Calculated properties

DLPNO-CCSD(T)/CBS//B3LYP-D4 plus ωB97M-V/SMD solvation predicts that the aqueous cleavage of the Si-C bond of Si(OH)2-CH2 in the ring Si(OH)2CH2(SiH2CH2) (a cluster model of SiC or SiCO) by F⁻ (associative pathway, 3 additional explicit waters, etchant concentration 1 mol/L) (remark: this method missed its lab check) has a Gibbs free energy barrier at 25 °C (largest rise from the reactants or any preceding minimum) of 68.8 kJ/mol and a log10 of the Eyring rate constant per bond (s⁻¹) at 25 °C and 1 M etchant of 0.7.
ωB97M-V/SMD//B3LYP-D4 gives the aqueous cleavage of the Si-O bond of Si-OH at a bridgehead of the cage Si(OSiH2O)3SiH (a cluster model of SiO2) by water (3 further explicit waters, in pure water, associative path) (remark: this method missed its lab check) a Gibbs free energy barrier at 25 °C (largest rise from the reactants or any preceding minimum) of 85.9 kJ/mol and a log10 of the pseudo-first-order Eyring rate constant per bond in s⁻¹ at 25 °C in pure water of -2.3.
r2SCAN-D4/SMD//B3LYP-D4 predicts that the aqueous cleavage of the Ge-O bond of Ge(OH)-OGeOH (a cluster model of GeO) by OH⁻ (3 further explicit waters, etchant at 1 mol/L, an alternative to the lowest path found, associative path) (remark: this method missed its lab check; rough, as a constrained structure stands in for a saddle) has a Gibbs free energy barrier at 25 °C (largest rise from the reactants or any preceding minimum) of 78.6 kJ/mol.
ωB97M-V/C-PCM//B3LYP-D4 gives the aqueous oxidation of the Si-Sb bond of SiH2(OH)-SbH2 (a cluster model of antimony-doped silicon) by H2O2 with NH3 (3 further explicit waters, etchant at 1 mol/L, its parts already together, an alternative to the lowest path found, multistep oxidation) (remark: this method missed its lab check) a Gibbs free energy barrier at 25 °C (largest rise from the reactants or any preceding minimum) of 58.6 kJ/mol.